Calculated properties

methylated a-SiO2 slab modeling SiOCH, bearing 2.8 Si-CH3 groups and 1.4 OH groups per nm², reaction O-H* + SiPh(OMe)3 → O-SiPh(OMe)2* + MeOH (SiPh(OMe)3 = trimethoxy(phenyl)silane), A = 1.45 nm² per cell; r2SCAN+rVV10 (remark: one patch of a glass that a learned potential made; the slab may have a lower form); Bader charge of the reacting H atom at the transition state: 0.65 e; Bader charge of the reacting Si atom at the transition state: 3.21 e